Simulation summary

With r²SCAN+rVV10, we obtain for orthorhombic Ir3Si4(100) grown on cubic TlBr(100) (remark: this method failed a lab check: work of separation) a W_sep of 0.77 J/m2.
With r²SCAN+rVV10, we obtain for orthorhombic ZrTe5(010) grown on L12 Ni3Si(100) a W_sep of 1.95 J/m2, a minimum interfacial distance of 2.39 angstrom and a work function of the film minus that of the substrate of -0.54 eV.